Calculated properties

[DFT-r2SCAN] ordered InSiTe0.5S2.5, two-dimensional crystal (remark: doubtful: the cell and its end members may not have kept one structure): enthalpy of mixing from the two-dimensional end members InSiTe3 and InSiS3 of the same structure type = 14.55 meV/atom
[DFT-PBEsol] inverse Heusler Fe2CoGe, Mn-for-Co substitution (MnCo), 1/8 substitution: ΔE_sub = 0.36 eV
[DFT-PBEsol] Si2Ge (P43212): compression modulus = 71 GPa
[DFT (LDA)] Pt2NiPdS8 (P-1) (remark: doubtful: it relaxed to a cell whose proportions differ from the given one's by over 8%): V/N = 15.7 Å³/atom
[HISS] SrLa7 (Immm): calculated VBM–CBM gap = 0.00 eV
[BLYP] LaIrAs2, (11-20) film, about 10 Å thick (on the ordered crystal's own axes): DOS near EF (about ±0.2 eV) = 0.544 states/eV per atom
[DFT-HSE06] ZrPdSi (Pnma), Cd-for-Pd substitution (CdPd), 1/8 substitution: calculated HOMO-LUMO gap = 0.000 eV
[SevenNet-l3i5 (machine-learned potential)] Y8ZnAl2 (C2/m) (remark: doubtful: it relaxed to a cell whose proportions differ from the given one's by over 8%): shear modulus (VRH average) = 10.37 GPa, E_Hill = 29.00 GPa, isotropic Poisson ratio (VRH) = 0.398, speed of sound (longitudinal, polycrystalline) = 3.656 km/s, polycrystalline transverse sound velocity = 1.507 km/s, elastic-constant Debye temperature TD = 168.3 K
[DFT-HSE06] Sr2CdAs2(1 0 0) (Cmc21), 6.6 Å thin film: calculated VBM–CBM gap = 0.95 eV
[DFT-HSE06] ordered Mg0.4Cd0.2Zn0.4Se(11-20) (R3m), 4.1 Å thin film: mean NN distance = 2.452 angstrom, distance between the top and bottom atomic planes of the slab = 2.686 angstrom, shortest interatomic distance = 2.376 angstrom
[r²SCAN+D3(BJ)-ATM] CaSiN2 (Pna21), Ge substituting for N (site 2 of 2), 1 in 16 (remark: doubtful: it includes the strain energy of another functional's geometry): ΔE_sub = 5.73 eV
[DFT (LDA)] Ca2Ga2O5 (Ima2), Zr-for-Ga substitution (ZrGa) (4-fold site), 1/8 substitution (remark: doubtful: it includes the strain energy of another functional's geometry): ΔE_sub = -1.45 eV